DFT results

HfCp(NMe2)3 adsorbed on bare GaN(10-10), adsorbed without dissociation, 0.55/nm² | r2SCAN+rVV10 (remark: partly dissociated, with a bond stretched by over 18%; at best metastable, as a reacted form is lower in r2SCAN+rVV10) | shortest bond from adsorbate Hf to surface N 2.21 Å | shortest bond from adsorbate N to surface Ga 1.95 Å | largest change in Hf-N bond length on adsorption 0.492 Å | largest change in Hf-C bond length on adsorption 0.114 Å | largest change in C-N bond length on adsorption 0.040 Å